Calculations on triclinic C<sub>6</sub>H<sub>14</sub>Cl<sub>2</sub>N<sub>2</sub>O<sub>2</sub>Zn (P-1) (at 3 GPa) with rVV10 yield a density of 1.925 g/cm³, a mean distance to the nearest neighbour of 1.223 Å, a shortest distance from Zn to its first shell of neighbours of 2.041 Å, a longest distance from Zn to its first shell of neighbours of 2.247 Å and a change in volume of -13.43 %.
With GGA-PBEsol, we obtain for cubic NiGe (Pm-3m) a density of 8.670 g/cm³, a mean distance to the nearest neighbour of 2.537 Å, a lattice constant a of 2.930 Å and a mean distance from the Ge site to its 12 nearest neighbours of 2.668 Å.
Calculations on V2Al (I4/mcm) with GGA-PBEsol yield a density of 5.062 g/cm³, a mean distance to the nearest neighbour of 2.378 Å, a lattice constant a of 5.848 Å, a lattice constant c of 4.944 Å and a shortest distance from V to another atom of 2.331 Å.
With r2SCAN+rVV10, we obtain for tetragonal CuSn<sub>3</sub>O<sub>4</sub> (P4mm) a density of 6.187 g/cm³, a mean distance to the nearest neighbour of 2.111 Å, a lattice constant a of 3.797 Å, a lattice constant c of 18.00 Å and a mean distance from the Cu site to its 4 nearest neighbours of 1.934 Å.
Calculations on tetragonal Nb<sub>2</sub>TaVPb<sub>4</sub>Sb<sub>4</sub> (I4mm) with r²SCAN yield a density of 10.25 g/cm³, a mean distance to the nearest neighbour of 2.879 Å, a lattice constant a of 5.761 Å, a lattice constant c of 16.93 Å and a mean distance from the Pb site to its 8 nearest neighbours of 2.979 Å.
Calculations on tetragonal CrAg<sub>3</sub> (I4/mmm) with r²SCAN yield a density of 9.161 g/cm³, a mean distance to the nearest neighbour of 2.869 Å, a lattice constant a of 4.138 Å, a lattice constant c of 7.954 Å and a mean distance from the Ag site to its 12 nearest neighbours of 2.888 Å.
Calculations on monoclinic Co<sub>7</sub>Ni<sub>3</sub> (C2/m) with GGA-PBEsol yield a density of 9.401 g/cm³, a mean distance to the nearest neighbour of 2.441 Å, a lattice constant a of 12.48 Å, a lattice constant b of 3.465 Å, a lattice constant c of 4.900 Å and a β of the conventional cell of 101.0 °.
Calculations on Sr2HfZrF12 (C222) with HSE yield a density of 5.061 g/cm³, a mean distance to the nearest neighbour of 2.122 Å, a lattice constant a of 7.544 Å, a lattice constant b of 10.91 Å, a lattice constant c of 5.363 Å and a mean distance from the Sr site to its 10 nearest neighbours of 2.653 Å.
Calculations on trigonal PdIr<sub>6</sub>Sn<sub>4</sub> (P3m1) with GGA-PBEsol yield a density of 15.42 g/cm³, a mean distance to the nearest neighbour of 2.624 Å, a lattice constant a of 4.422 Å, a lattice constant c of 11.04 Å and a mean distance from the Ir site to its first shell of neighbours of 2.855 Å.
Calculations on monoclinic Zn<sub>4</sub>S<sub>3</sub>Te (Pm) with GGA-PBEsol yield a density of 4.748 g/cm³, a mean distance to the nearest neighbour of 2.353 Å, a lattice constant a of 6.413 Å, a lattice constant b of 3.910 Å, a lattice constant c of 6.770 Å and a β of the conventional cell of 90.10 °.
Calculations on monoclinic Sn<sub>5</sub>S<sub>2</sub>Se<sub>2</sub>Te (C2/m) with r²SCAN yield a density of 5.703 g/cm³, a mean distance to the nearest neighbour of 2.814 Å, a lattice constant a of 13.43 Å, a lattice constant b of 6.045 Å, a lattice constant c of 9.474 Å and a β of the conventional cell of 134.4 °.
Calculations on orthorhombic LuWO<sub>4</sub> (Cmmm) with r²SCAN yield a density of 9.341 g/cm³, a mean distance to the nearest neighbour of 1.990 Å, a lattice constant a of 6.722 Å, a lattice constant b of 6.858 Å, a lattice constant c of 3.261 Å and a mean distance from the Lu site to its 6 nearest neighbours of 2.200 Å.
Calculations on orthorhombic Cu<sub>3</sub>Pt<sub>3</sub>NiSn (Amm2) with r²SCAN yield a density of 14.14 g/cm³, a mean distance to the nearest neighbour of 2.624 Å, a lattice constant a of 3.647 Å, a lattice constant b of 7.812 Å, a lattice constant c of 7.858 Å and a mean distance from the Cu site to its 12 nearest neighbours of 2.702 Å.
Calculations on orthorhombic SrCaSe<sub>4</sub> (Imma) with GGA-PBEsol yield a density of 4.474 g/cm³, a mean distance to the nearest neighbour of 2.782 Å, a lattice constant a of 10.60 Å, a lattice constant b of 11.16 Å and a lattice constant c of 11.13 Å.
Calculations on SrPdFeSb2 (F222) with GGA-PBEsol yield a density of 7.281 g/cm³, a mean distance to the nearest neighbour of 2.775 Å, a lattice constant a of 6.332 Å, a lattice constant b of 6.335 Å, a lattice constant c of 11.22 Å and a mean distance from the Sb site to its 4 nearest neighbours of 2.594 Å.
With r²SCAN, we obtain for rhombohedral KCd<sub>2</sub>Hg<sub>2</sub>Sb<sub>3</sub> (R-3m) a density of 6.641 g/cm³, a mean distance to the nearest neighbour of 2.938 Å, a lattice constant a of 4.796 Å, a lattice constant c of 38.80 Å and a mean distance from the Sb site to its first shell of neighbours of 2.890 Å.
Calculations on PuAl3 (Pm-3m) (+3% biaxial strain in the (001) plane) with GGA-PBEsol yield a density of 6.957 g/cm³, a mean distance to the nearest neighbour of 2.993 Å, a shortest distance from Al to its first shell of neighbours of 2.993 Å, a longest distance from Al to its first shell of neighbours of 3.064 Å and a strain normal to the (001) plane of -1.837 %. Measurements on unstrained PuAl3 (cubic, Pm-3m) find a density of 6.862 g/cm³ (form stable above 1483 K, X-ray density).
With r2SCAN+rVV10, we obtain for trigonal Pd<sub>3</sub>SnSSe<sub>4</sub> (P3m1) a density of 7.339 g/cm³, a mean distance to the nearest neighbour of 2.523 Å, a lattice constant a of 3.760 Å, a lattice constant c of 14.53 Å and a mean distance from the Sn site to its 3 nearest neighbours of 2.679 Å.
With GGA-PBEsol, we obtain for CrRh2 (Cm) a density of 11.17 g/cm³, a mean distance to the nearest neighbour of 2.538 Å, a lattice constant a of 9.580 Å, a lattice constant b of 2.649 Å, a lattice constant c of 6.219 Å and a β of the conventional cell of 103.8 °.
With r²SCAN, we obtain for hexagonal CrGe<sub>2</sub> (P6<sub>2</sub>22) a density of 8.041 g/cm³, a mean distance to the nearest neighbour of 2.563 Å, a lattice constant a of 4.635 Å, a lattice constant c of 6.567 Å and a mean distance from the Ge site to its 10 nearest neighbours of 2.633 Å.
Calculations on rhombohedral InGa<sub>6</sub>N<sub>7</sub> (R3) with HSE yield a density of 6.298 g/cm³, a mean distance to the nearest neighbour of 1.958 Å, a lattice constant a of 8.537 Å, a lattice constant c of 7.911 Å and a mean distance from the N site to its 4 nearest neighbours of 1.979 Å.
With GGA-PBEsol, we obtain for orthorhombic CrPSiO (Pmc2<sub>1</sub>) (remark: not the ground state) a density of 3.266 g/cm³, a mean distance to the nearest neighbour of 1.997 Å, a lattice constant a of 3.477 Å, a lattice constant b of 7.907 Å, a lattice constant c of 4.699 Å and a mean distance from the Cr site to its 5 nearest neighbours of 2.631 Å.
With GGA-PBEsol, we obtain for tetragonal UPtAs<sub>2</sub> (P4/nmm) a density of 13.38 g/cm³, a mean distance to the nearest neighbour of 2.767 Å, a lattice constant a of 3.947 Å, a lattice constant c of 9.284 Å and a mean distance from the Pt site to its 8 nearest neighbours of 2.753 Å.
With r²SCAN, we obtain for Sr2FeMoO6 (P4/mmm, #123) (P4/mmm ordering, 33% unlike pairs) a density of 5.702 g/cm³ and a mean distance to the nearest neighbour of 2.085 Å. Experiment gives Sr2FeMoO6 (double perovskite, P4/mmm) a density of 5714 kg/m³, or 5.714 g/cm³.
With r²SCAN, we obtain for tetragonal Ga<sub>5</sub>As<sub>2</sub>P<sub>3</sub> (I-4m2) a density of 4.632 g/cm³, a mean distance to the nearest neighbour of 2.391 Å, a lattice constant a of 3.916 Å, a lattice constant c of 27.64 Å and a mean distance from the P site to its 4 nearest neighbours of 2.374 Å.
Calculations on tetragonal Ba<sub>3</sub>Bi<sub>2</sub>S<sub>7</sub> (I4/mmm) with r²SCAN yield a density of 4.980 g/cm³, a mean distance to the nearest neighbour of 2.768 Å, a lattice constant a of 5.200 Å, a lattice constant c of 26.00 Å and a mean distance from the S site to its first shell of neighbours of 2.627 Å.
Calculations on Cu2RhBr6 (R-3) with rVV10 yield a density of 5.385 g/cm³, a mean distance to the nearest neighbour of 2.561 Å, a lattice constant a of 6.558 Å and a mean distance from the Br site to its 2 nearest neighbours of 2.594 Å.
Calculations on tetragonal CaZrPb<sub>2</sub>O<sub>6</sub> (P4mm) with r²SCAN yield a density of 7.146 g/cm³, a mean distance to the nearest neighbour of 2.151 Å, a lattice constant a of 4.137 Å, a lattice constant c of 8.713 Å and a mean distance from the Zr site to its first shell of neighbours of 1.942 Å.
With GGA-PBEsol, we obtain for monoclinic V<sub>2</sub>Te (C2/m) a density of 7.490 g/cm³, a mean distance to the nearest neighbour of 2.573 Å, a lattice constant a of 13.80 Å, a lattice constant b of 3.328 Å, a lattice constant c of 8.867 Å and a β of the conventional cell of 91.41 °.
With r2SCAN+rVV10, we obtain for hexagonal Mo<sub>3</sub>VS<sub>8</sub> (P6<sub>3</sub>/mmc) a density of 4.643 g/cm³, a mean distance to the nearest neighbour of 2.370 Å, a lattice constant a of 6.365 Å and a lattice constant c of 12.14 Å.
Calculations on tetragonal CrPd<sub>2</sub>Rh (P4/mmm) with r²SCAN (remark: doubtful) yield a density of 10.59 g/cm³, a mean distance to the nearest neighbour of 2.731 Å, a lattice constant a of 3.862 Å, a lattice constant c of 3.868 Å and a mean distance from the Pd site to its 12 nearest neighbours of 2.732 Å.
Calculations on rhombohedral Mg<sub>2</sub>AgO<sub>6</sub>I (R3) (R3 order with 62% unlike pairs) with r²SCAN yield a density of 5.247 g/cm³, a mean distance to the nearest neighbour of 1.969 Å, a lattice constant a of 5.311 Å and a lattice constant c of 29.49 Å.